At the r²SCAN+rVV10 level, a surface Ni atom (bonded to H and 5 Si, and to Al of the adsorbate; 0.2 Å above the adsorbate-free surface's top heavy atom) beside intact adsorbed AlH3(NMe3) on bare NiSi(010), in the setting Pnma, whose b is the shortest axis (coverage 0.89 per nm²) (remark: the thin slab distorts; the surface is metastable, as it has a lower form; at best metastable, as a reacted form is lower) shows a d_Ni-H of 1.60 Å, a shortest Ni-Si bond distance of 2.35 Å, a d_max(Ni–Si) of 2.62 Å and a bond length between surface Ni and adsorbate Al of 2.30 Å. According to r²SCAN+rVV10, a surface Ni atom (bonded to H, 6 Al and 4 Ni, and to Si of the adsorbate; level with the adsorbate-free surface's top heavy atom; one of 2 alike) beside intact adsorbed SiH3(NEt2) on bare NiAl(110) (coverage 1.08 per nm²) has a d_Ni-H of 1.53 Å, a shortest Ni-Al bond distance of 2.50 Å, a d_max(Ni–Al) of 2.63 Å, a shortest Ni–Ni bond length of 2.84 Å, a longest Ni-Ni bond distance of 2.92 Å and a bond length between surface Ni and adsorbate Si of 2.26 Å.